First-principles data

Q: What does GGA-PBEsol give for FeTeS in Pmn2_1 (remark: doubtful: the gap is so narrow that the bands may be inverted)?
A: The hole mass (harmonic mean over directions) is 0.864 m_e.